First-principles data

1T-chromium ditelluride | r2SCAN+rVV10 | cell volume per atom 26 Å³/atom
Lu3Al5O12 (Ia-3d), (100) surface, ending in half a plane of LuAl over 2 O, from the bulk band edges | DFT (r2SCAN) | E_vac − E_CBM 1.6 eV
beta-Si3N4 (P63/m), Mg on Si's site next to Mg on Si's site | hybrid DFT (HSE06) | association energy (E_F = E_v + E_g/2, positive if bound) -2.13 eV
cesium hexachloroiridate(111) surface (Fm-3m), terminated by Cs over 3 Cl | r2SCAN+rVV10 | mean in-plane tensile surface stress 0.1 N/m
Ti2FeNiSb2 (R3m), (0001) surface, ending in Sb over Ni and, on the other side, ending in Ti over Fe | DFT (r2SCAN) | average surface formation energy 1.93 J m-2 | average isotropic surface stress (positive = tensile) 0.8 N/m
Ba2LaTaO6 (P2_1/c), point defect Mg_La | r2SCAN with HSE06 band edges | full width at half maximum of the emission band at 300 K for electron capture at charge 0 0.67 eV
skutterudite rhodium triphosphide(100) surface, terminated by P over Rh | DFT (r2SCAN) | work function 5.0 eV
YCu4In(100) surface (F-43m), terminated by half a plane of Y over 2 Cu | DFT (r2SCAN) | displacement of surface yttrium atoms away from the middle of the slab -0.23 angstrom
hafnium trisulphide (Cmcm), point defect As_S, at (x, y, z) = (0.2, 0.91, 0.25), Wyckoff 8g | hybrid DFT (HSE06) | transition level ε(0/1−) measured from the VBM 1.25 eV | transition level ε(0/1−) measured down from the CBM 0.54 eV
RbH2I3O9 (P1), point defect Cl_O, 1a (0.0, 0.58, 0.06) | r2SCAN with HSE06 band edges | PL band width W(300 K) for hole capture by the 0 state 0.71 eV
C15 HfFe2 (Fd-3m), (100) surface, ending in 2 Fe over Hf | DFT (r2SCAN) | work function 3.9 eV
Ti6Pb2O (P-3m1), (0001) surface, ending in half a plane of O over Pb | DFT (r2SCAN) | displacement of surface oxygen atoms away from the middle of the slab -0.35 angstrom
AgInS2 (Pna21), (110) surface, ending in AgS over AgS and InS, from the bulk band edges | hybrid DFT (HSE06) | E_vac − E_CBM 5.2 eV
CsCu2Br3 (Cmcm), (131) surface, ending in Cu over Br | r2SCAN+rVV10 | displacement of surface copper atoms away from the middle of the slab -0.29 angstrom
RbCu4Se3 (P4/mmm) | DFT (r2SCAN) | cell volume per atom 20 Å³/atom
Ba3BiN (P63/mmc), (10-10) surface, ending in Bi over Ba | r2SCAN+rVV10 | surface energy γ 0.6 J m-2
LaInIrO6(10-10) surface (P-31c), terminated by In (out of InIrO2) over 2 O, IrO2 (out of InIrO2), 2 O, 2 La, 2 O and InIrO2, from the bulk band edges | DFT (r2SCAN) | ionisation energy 5.5 eV
Ga2TeS4 (I4/m), point defect F_S | hybrid DFT (HSE06) | transition level ε(1+/1−) measured from the VBM 1.39 eV | transition level ε(1+/1−) measured down from the CBM 1.20 eV
1T-tin(IV) selenide | r2SCAN+rVV10 | formation energy -0.4 eV per atom; vs measured: formation enthalpy = -125 kJ/mol, or -0.432 eV/atom (298 K)
Y5ScN6 (C2/m), hole self-trapping | DFT (r2SCAN) (remark: no self-trapped carrier was found) | trapping energy 0.00 eV
Sr3Zr2O7(001) surface (I4/mmm), terminated by O over Sr | DFT (r2SCAN) | surface energy γ 0.9 J m-2
Ti2OF5(112) surface (I4/mmm), terminated by half a plane of Ti2F2 over OF3 | DFT (r2SCAN) | work function 5.1 eV
Dy2ZnS4 (Pnma), self-trapped hole | DFT (r2SCAN) (remark: no self-trapped carrier was found) | trapping energy 0.00 eV
Cd2(SO4)(OH)2 (C2/c), V on Cd's site | r2SCAN with HSE06 band edges | transition level ε(2+/1+) measured from the VBM 1.24 eV | transition level ε(2+/1+) measured down from the CBM 3.33 eV | transition level ε(1+/0) measured from the VBM 3.43 eV | transition level ε(1+/0) measured down from the CBM 1.15 eV